DFT results

Compound; Symmetry; Case; Theory; Remark; Result
low-density amorphous structure of InGaZnO4 at 5.24 grams per cubic centimetre; -; Zn atom (bonded to 4 O at 1.90 to 2.14 Å), quenched structure 6, no defects; r2SCAN; "such values missed their lab check; a learned potential made the glass"; "zinc-67 quadrupolar coupling C_Q 30.8 MHz; electric field gradient asymmetry parameter 0.30"
hydroxylated monoclinic HfO2(-111), with 2.3 terminal OH and 2.3 bridging OH per nm²; -; reaction O-H* + Ti(OiPr)4 → O-Ti(OiPr)3* + iPrOH (first ligand exchange), 1.31 nm² cell; transition-state theory on rev-vdW-DF2//r2SCAN+rVV10; r2SCAN+rVV10 missed its lab check on barriers; "log10 k_ads→TS (k in s⁻¹) at 100 °C 4.5; log10 k_ads→TS (k in s⁻¹) at 200 °C 6.2; log10 k_ads→TS (k in s⁻¹) at 300 °C 7.4; log10 k_ads→TS (k in s⁻¹) at 400 °C 8.2"
alpha-quartz SiO2; P3_221; C–Mg defect pair (C_O–Mg_Si), charge -1, spin 1/2, about C1 symmetry, nucleus: O with 2 Si at 1.59 to 1.63 Å, 2.87 Å from the atom with the most spin; r2SCAN on HSE06 geometries; -; "eQV_zz/h at the ¹⁷O nucleus -5.21 MHz; spin density integrated over the atom's Voronoi cell 0.021 electrons"
MoO2Cl on (110)-oriented tetragonal MoSi2 with a mixed Mo/Si terminating layer; -; -; r2SCAN+rVV10//rev-vdW-DF2; the same calculation in rev-vdW-DF2 missed its lab check on binding energies; "harmonic ΔG_ads at 200 °C, 10 Pa -3.11 eV; harmonic ΔG_ads at 300 °C, 10 Pa -2.81 eV; harmonic ΔG_ads at 400 °C, 10 Pa -2.52 eV"
gas-phase dissociative electron attachment e⁻ + AlMe3(NCMe) → AlMe2(NCMe) + CH3⁻; -; NCMe: acetonitrile; r2SCAN-D4//ωB97X-D3(BJ); not checked against measurements; thermodynamic energy threshold E_thr at 0 K 2.92 eV
diamond cubic Si; -; Zn–Fe defect pair (Zn_Si–Fe_i), charge -1, spin 3/2, about C3v symmetry, nucleus: Si with 4 Si at 2.35 to 2.36 Å, 4.61 Å from the atom with the most spin, mean of 3 alike; r2SCAN on HSE06 geometries; the isotropic part lacks core polarization; "isotropic hyperfine constant a(²⁹Si) -2.36 MHz; anisotropic HF interaction constant b for ²⁹Si (defined by A∥ = a + 2b) -0.39 MHz"
LaIrGe3; I4mm; relaxed using the r2SCAN functional; r2SCAN+SOC; -; average Fermi velocity 6.26 ×10⁵ m/s
CCHCHCCHCC(a) → CCHCHC(a) + CHCC(a) on the molybdenum (110) surface; -; -; rev-vdW-DF2; this method missed its lab check; activation barrier relative to the adsorbed reactant 1.08 eV
Br-loss channel forming AsO⁻ in DEA to gaseous AsOBr; -; -; B2GP-PLYP-D3(BJ)//ωB97X-D3(BJ); not checked against measurements; thermodynamic energy threshold E_thr at 0 K 1.58 eV
baddeleyite (ZrO2); -; C–H defect pair (C_O–H_i), charge -1, at a 4-fold site of O, C1 symmetry, local vibrational mode: the 2nd highest of 2, a bend or wag of H across its bond to C; r2SCAN; the structure may be metastable in r2SCAN; harmonic vibrational frequency 1007 cm-1
clean 2×1 two-atomic-layer Ge film on Si(001); -; reaction GeH4(g) → GeH3* + H* (dissociative adsorption) at the two atoms of one dimer (bare Ge and bare Ge), 2.36 nm² surface cell; r2SCAN+rVV10; not checked against measurements; "energy of adsorption before reaction, with negative values for bound states -0.38 eV; energy of the product relative to the separated reactants -1.66 eV"
La2Ni2In; Pbam; r2SCAN-optimized geometry with lattice parameters c < a < b; HSE06; -; "G/A (ballistic) across (001) 0.419 ×10¹⁵ S/m²; G/A (ballistic) across (100) 0.248 ×10¹⁵ S/m²; G/A (ballistic) across (010) 0.272 ×10¹⁵ S/m²; G/A (ballistic) across (110) 0.261 ×10¹⁵ S/m²; G/A (ballistic) across (101) 0.390 ×10¹⁵ S/m²; G/A (ballistic) across (011) 0.416 ×10¹⁵ S/m²"
amorphous multicomponent oxide with In, Ga and Zn cations in a mole ratio of 1:1:4; -; O atom (neighbours Ga at 1.82 Å (which has 4 O), Zn at 1.89 Å (4 O), Zn at 1.94 Å (4 O)), defect-free, melt-quenched sample 4, broadened by 1 eV, energy scale aligned to the experimental peak of ZnO; r2SCAN with a full core hole; "such values missed their lab check; a learned potential made the glass"; "O K-edge XANES onset energy at σ = 0.25 Mb 532.10 eV; intensity-weighted mean energy of the O K-edge absorption (528–548 eV) 538.77 eV; energy of the 1st of 2 peaks in the oxygen K-edge X-ray absorption spectrum 536.7 eV; position of the 2nd of 2 oxygen K-edge absorption peaks 539.1 eV"
isolated neutral In–In diatomic system; -; lowest-energy state found, zero impact parameter, as a function of c.m. collision energy; scalar-relativistic Hartree-Fock; not checked against measurements; "classical turning point at 1000 eV 0.723 Å; classical turning point at 3000 eV 0.522 Å"
amorphous multicomponent oxide with In, Ga and Zn cations in a mole ratio of 1:4:1; -; "O atom (bonded to 1 In and 2 Ga; 3.22 Å from the defect) at interstitial H (charge +1; as a hydroxyl; nearest metals Ga at 2.3 Å, Zn at 2.5 Å, Ga at 2.5 Å, Ga at 2.5 Å and Zn at 2.8 Å)"; r2SCAN; "such values missed their lab check; a learned potential made the glass; the sign means little, as η is near 1"; "C_Q (e²qQ/h) of ¹⁷O 4.60 MHz; electric field gradient asymmetry parameter 0.92"
amorphous multicomponent oxide with In, Ga and Zn cations in a mole ratio of 4:1:1; -; "O atom (bonded to 1 In and 3 Zn; 3.78 Å from the defect) at interstitial H (charge +1; as a hydroxyl; nearest metals Zn at 2.2 Å, Zn at 2.3 Å, In at 2.7 Å, In at 2.7 Å and In at 2.8 Å)"; LAK on r2SCAN geometries; "such values missed their lab check; a learned potential made the glass; includes a lasting rearrangement of the glass"; C_Q (e²qQ/h) of ¹⁷O -1.94 MHz
Si-Si bond cleavage in Si(SiH3)2(OH)-SiH3 (a cluster model of silicon) by HF in aqueous solution; -; plus 3 explicit H2O, etchant conc. 1 M, proceeding associatively; LC-ωPBE-D3(BJ)/SMD//B3LYP-D4; this method missed its lab check; "ΔG of the reactant complex vs. separated reactants (25 °C) 17.7 kJ/mol; relative Gibbs free energy of TS1 (Si-F bond forming and 2 H transfers, 25 °C, separated reactants set to zero) 68.0 kJ/mol; ΔG(INT) vs. separated reactants (adduct, 25 °C) 68.4 kJ/mol; relative Gibbs energy of TS2 at 25 °C (Si-Si bond cleavage and 2 H transfers, separated reactants = 0) 110.1 kJ/mol; product-complex free energy at 25 °C, referenced to the free reactants -69.8 kJ/mol"
isolated neutral Zr atom; -; energetically lowest solution found without spin restriction; scalar-relativistic r2SCAN; r2SCAN's free Zr atom has a configuration that isn't the lowest in CCSD(T); "net number of unpaired spins 4; highest occupied orbital energy -3.19 eV"
amorphous In-Zn oxide (In:Zn = 5:1); -; "In atom (bonded to 5 O; to 6 O without the defect; 3.93 Å from the defect) at interstitial H (charge -1; as a hydroxyl; nearest metals In at 2.5 Å, In at 2.6 Å, In at 2.6 Å, In at 2.7 Å and In at 3.0 Å)"; LAK on r2SCAN geometries; "such values missed their lab check, which had only other elements; a learned potential made the glass; it may ionize in a larger cell; metals trap two of the electrons, and in HSE06 such forms are almost never as stable as charge +1; includes a lasting rearrangement of the glass"; ¹¹⁵In C_Q 259 MHz
amorphous Al2O3 surface with OH at an areal density of 7.2 nm⁻²; -; Hf atom (bonded to 10 C and 2 Cl, and to O of the surface) of intact adsorbed HfCp2Cl2, coverage 0.90 × 10¹⁴ cm⁻²; HSE06 ΔSCF on r2SCAN+rVV10 geometries; "its lab check passed, but had no case like this; one small patch, and a learned potential made the glass; the surface is metastable, as it has a lower form; its calibration, in a metal, may not carry over; less sure for a transition metal in a compound"; Hf 4f7/2 core ionization energy (relative to the vacuum level of the surface with no adsorbate, calibrated using one experimental peak) 21.57 eV
attack of HF2⁻, accompanied by NH4⁺, that cleaves the Si–O bond of SiF3-OSiH3 (a molecular model of SiO2) in water; -; explicit solvation by 3 extra waters, 1 molar etchant in preassociated form, associative channel, distinct from the lowest channel identified; ωB97M-V/SMD//B3LYP-D4; this method missed its lab check; free energy of activation ΔG_act (25 °C, max. rise from reactants or any prior minimum) 22.1 kJ/mol
amorphous MoO3 with 4.1 × 10¹⁴ OH/cm² (model of Mo native oxide); -; "reaction O-H* + MoCl5 → O-MoCl4* + HCl at a full inhibitor layer of aniline (bound by aniline + OH* → C6H6N* + H2O; 2.7 per nm²), 1.46 nm² surface unit cell, gas-phase pressure of 10 Pa"; transition-state theory on r2SCAN+rVV10; "not checked against measurements; a higher saddle may lie on the way; a structure isn't fully relaxed; from a constrained structure, not a true saddle; one patch of a glass that a learned potential made; with estimated vibrations"; "Arrhenius parameter Ea for the rate constant from the adsorbed state at 400 °C 0.61 eV; log10 A (s⁻¹), reaction from the adsorbed state, 400 °C 13.2; log k (base 10, k in s⁻¹) for the surface reaction from the adsorbed state at 400 °C 8.6; log10(k_−1/s⁻¹) for the reverse step at 400 °C 9.4; log10 of the reactive sticking coefficient at 400 °C -1.1"
the reaction SiIOH* → OH* + SiI* on Si-terminated Mo3Si(110); -; -; RPBE//rev-vdW-DF2; -; activation barrier relative to the adsorbed reactant 0.42 eV
an isolated pair of neutral Sc and Nb atoms; -; lowest electronic state found, relative to the separate atoms; scalar-relativistic MP2; not checked against measurements; "V(r = 0.4 Å) 2843.6 eV; V(r = 0.45 Å) 2033.0 eV; V(r = 0.5 Å) 1497.7 eV; V(r = 0.6 Å) 860.7 eV; V(r = 0.7 Å) 516.8 eV; V(r = 0.8 Å) 307.9 eV"